At the PBEsol level, MnVO4 (space group Cmmm, No. 65) shows a total magnetic moment per atom of 0.53 Bohr magnetons per atom. At the PBE level, bismuth replacing platinum in a sheet of PtSe2 (25% Bi-doped) shows a vertical distance between the top and bottom atoms of 2.919 Å, an average distance from the dopant site to its 6 nearest neighbors of 2.847 Å and a relative variation of the area per atom of 3.031 %. At the PBE level, a (001) slab of Ni3In2Sb2 (film thickness ~10 Å, plane indexed on the ordered lattice, Au replacing the outermost Ni atoms) (remark: doubtful: the average over energy may be far from the value at the Fermi level itself, and can even change the other way) shows a DOS within ~0.2 eV of EF of 0.537 states/eV per atom. At the PBEsol level, Hf substituting for Nb (14-fold site) in TiNb2Mo4 (space group Cm) (1 in 8) shows a DOS within ~0.4 eV of EF of 0.846 states/eV per atom. According to HSE06, the (11-20) surface of MnHgSeTe (space group P3m1) (6.6 Å film) (remark: not the ground state) has a calculated band gap of 1.55 eV. According to PBE, HgGeO3 (space group R32, No. 155) has a DOS within ~0.4 eV of EF of 0.050 states/eV per atom. According to vdW-DF, an atomically thin sheet of ordered In0.5Ga0.5S (space group R3m, No. 160) (4-layer-thick film) (remark: doubtful) has a VBM depth below vacuum of 6.33 eV. At the PET-OMat-S (machine-learned potential) level, W5Re2 (space group C2/m, No. 12) shows a lowest zone-centre optic mode frequency (negative when imaginary) of 78.91 cm-1. At the PBEsol level, the L12 Fe3Ni(111) surface (space group Pm-3m, No. 221) (4.1-Å-thick slab) shows a work function of 4.96 eV. According to optB88-vdW, a neutral tin antisite on the germanium site in ordered Si0.5Ge0.25Sn0.25 (space group P3m1, No. 156) (36-atom supercell) has a DOS within ~0.4 eV of EF of 0.073 states/eV per atom. At the PET-OMAD-S (machine-learned potential) level, the ordered BaSi1.5Ge0.5(010) surface (space group Imm2, No. 44) (7.1-Å-thick slab) shows a surface energy per unit area of 0.73 J/m². According to PBE, the SrAu2As2(100) surface (space group P4/nmm, No. 129) (9.0-Å-thick slab) (remark: doubtful: it includes the strain energy of another functional's geometry) has a surface energy per unit area of 0.56 J/m². According to r2SCAN, cadmium replacing iridium in A15 Ti3Ir (25% Cd-doped) has a unit cell dimension a of 5.049 Å, an average distance from the dopant site to its 12 nearest neighbors of 2.895 Å and a per-atom volume change ΔV/V0 of 3.014 %. According to PBE, a (110) slab of FeRh (~11 Å thick, outermost Fe replaced by In) (remark: doubtful) has a DOS within ~0.2 eV of EF of 0.708 states/eV per atom. According to revPBE+D3(BJ), a sheet of Sb2Te3 (space group R-3m) (3 layers) has a VBM depth below vacuum of 4.43 eV. According to r2SCAN, ScGeSi (space group F222, No. 22) has a DOS within ~0.4 eV of EF of 0.407 states/eV per atom. At the r2SCAN level, a (001) slab of AuCu5 (around 13 Å thick, {111} surface in the parent cubic setting) shows a work function of 4.78 eV. According to PBEsol, Fe substituting for Ga (4-fold site) in GaAlNAs (space group P3m1) (1 in 8) has a DOS within ~0.4 eV of EF of 0.213 states/eV per atom, an electron spin polarization in an energy window around EF of -26.28 %, a total spin magnetic moment of the cell of 1.934 μ_B and a maximum atom-resolved spin moment of 1.630 μ_B. According to PET-OMat-S (machine-learned potential), germanium replacing silicon (site 4 of 8) in ordered W0.5Mo0.5Si2 (space group P2, No. 3) (1 out of 24) has a substitution energy E_sub of 0.77 eV. At the PET-MAD-S 1.6+D3(BJ) (machine-learned potential) level, Na3Li3Cl4I2 (space group P2/m, No. 10) shows a lowest zone-centre optic mode frequency (negative when imaginary) of 46.74 cm-1. According to PBE+D3(BJ), Hf2TiSnS8 (space group Pm, No. 6) (remark: doubtful: the gap is so narrow that the bands may be inverted) has a me* of 0.44 m₀. At the optB88-vdW level, a neutral Mg vacancy in MgZnO2 (space group I41/amd) (32-atom cell) (remark: doubtful: the moment doesn't fit the electron count, so bands are partly filled on this k-mesh) shows a total spin magnetic moment of the cell of 1 μ_B and a maximum atom-resolved spin moment of 0.143 μ_B. At the rev-vdW-DF2 level, an atomically thin sheet of ZrSnS2Se2 (space group P2/m, No. 10) (2-layer-thick film) shows an energy of cleavage of 0.35 J/m². According to RPBE, a sheet of BC8 (close pair) (remark: doubtful) has a work function of 4.95 eV. According to PBE, Zn substituting for Pt in B19 TiPt (space group Pmma) (1 in 16) has a substitution energy E_sub of 1.32 eV. According to LDA, a neutral tellurium monovacancy (3-fold site) in a sheet of GeSb2Se2Te2 (28-atom supercell) (remark: doubtful) has a VBM depth below vacuum of 4.90 eV. At the PBE level, a neutral nitrogen self-interstitial in Sc5InN6 (space group C2/m, No. 12) (24-atom cell, chemical potentials of the pure elements) shows a defect formation energy of 3.75 eV. According to rev-vdW-DF2, an atomically thin sheet of CdI2-type FeBr2 (space group P-3m1, No. 164) (thickness 1 layer) has a DOS within ~0.2 eV of EF of 0.941 states/eV per atom, an electron spin polarization in an energy window around EF of -100 % and a maximum atom-resolved spin moment of 3.452 μ_B. As measured, Ni2MnGa (Fm-3m) has a saturation moment per atom of 1.05 μB. At the AM05 level, Ni2MnGa (space group I4/mmm, No. 139) shows a total magnetic moment per atom of 1.03 Bohr magnetons per atom. In the lab, bulk ZnS (2H, P63mc) shows a band gap of 3.91 eV (2 K, gap at Gamma). At the PBE0@PBE level, the (10-10) surface of wurtzite ZnS (space group P63mc) (6.7 Å film) shows a calculated lowest direct bandgap of 4.217 eV. Experiment gives CdS (wurtzite, P63mc) a bulk modulus of 62 GPa (298 K). At the PBE+D3 level, zinc-blende CdS (space group F-43m, No. 216) shows a bulk modulus K of 60 GPa. At the PBEsol level, Ge3SSeTe (space group P3m1, No. 156) shows a calculated widest band gap in the vicinity of the Fermi level of 0.343 eV and a calculated HOMO-LUMO gap of 0.343 eV.